r²SCAN run on In3MnPt12 in P4/mmm finished: calculated electronic band gap Eg with SOC included = 0.00 eV
r²SCAN run on Ba2CmRuO6 in Fm-3m finished: calculated electronic band gap Eg with SOC included = 0.00 eV
r²SCAN+rVV10 run on CrTe3 in P-1 finished: calculated electronic band gap Eg with SOC included = 0.00 eV; vs measured: CrTe3 (P21/c): band gap = 0.9 eV (monolayer, film, approximate, MBE-grown)
r²SCAN run on Pt4Sc3Zn in P4/mmm finished: calculated electronic band gap Eg with SOC included = 0.00 eV
r²SCAN+rVV10 run on La4Sb5Y in I4/m finished: calculated electronic band gap Eg with SOC included = 0.00 eV
r²SCAN run on Ir2Ni2V in C2/m finished: calculated electronic band gap Eg with SOC included = 0.00 eV
r²SCAN run on HfNb2Ta2 in R-3m finished: calculated electronic band gap Eg with SOC included = 0.00 eV
r²SCAN run on IrNiTa in Cmcm finished: calculated electronic band gap Eg with SOC included = 0.00 eV
HSE run on BaPdSn in P2_1/c finished: calculated electronic band gap Eg with SOC included = 0.00 eV
r²SCAN run on CrPt9Ti2 in P4/mmm finished: calculated electronic band gap Eg with SOC included = 0.00 eV
r²SCAN run on Ca11Au4Sn9 in Cmmm finished: calculated electronic band gap Eg with SOC included = 0.00 eV
HSE run on Hf2Rh5Sb in Pbam finished: calculated electronic band gap Eg with SOC included = 0.00 eV
HSE run on Cu2S2SeTl in Cc finished: calculated electronic band gap Eg with SOC included = 0.00 eV
r²SCAN run on AuCa3In3Si2 in P-62m finished: calculated electronic band gap Eg with SOC included = 0.00 eV
r²SCAN+rVV10 run on Ca4NTe2 in I4/mmm finished: calculated electronic band gap Eg with SOC included = 0.00 eV
r²SCAN run on Co3HfSc2 in P4/mmm finished: calculated electronic band gap Eg with SOC included = 0.00 eV